First-principles data

compound & system & functional & remark & result \\
\hline
the aqueous cleavage of the Si-As bond of Si(OH)3-AsH2 (a cluster model of arsenic-doped silicon) by OH⁻ & 3 further explicit waters, etchant at 1 mol/L, associative path & ωB97M-V/SMD//B3LYP-D4 & this method missed its lab check & ΔE$_{el}$(separated reactants → reactant complex) -87.6 kJ/mol; electronic energy of TS1 (Si–O bond formation and H transfer) relative to the separated reactants -38.1 kJ/mol; electronic energy of adduct IM1 with respect to the separated reactants -80.1 kJ/mol; electronic energy of the silicon–arsenic bond cleavage transition state (TS2) referenced to the infinitely separated reactants -74.3 kJ/mol; electronic energy of the post-cleavage intermediate Int2 (new ligand on the central atom) relative to the separated-reactant asymptote -115.7 kJ/mol; electronic energy of TS3 (H transfer) relative to the separated reactants -89.5 kJ/mol \\
NH$_{2}$O⁻-induced Si–O bond scission in Si(CH$_{3}$)$_{3}$–OSiH$_{3}$ (low-k OSG cluster model) in aqueous solution & associative attack at 1 molar etchant, with 3 more water molecules included explicitly & ωB97M-V/SMD//B3LYP-D4 & this method missed its lab check & ΔE$_{el}$(separated reactants → reactant complex) -29.3 kJ/mol; E$_{el}$(TS1, Si-O formation) − E$_{el}$(separated reactants) -9.8 kJ/mol; electronic energy of INT (adduct) relative to infinitely separated reactants -23.5 kJ/mol; electronic energy of the silicon–oxygen bond cleavage transition state (TS2) referenced to the infinitely separated reactants -11.9 kJ/mol; electronic energy ΔE of the product complex referenced to the free reactants -47.3 kJ/mol \\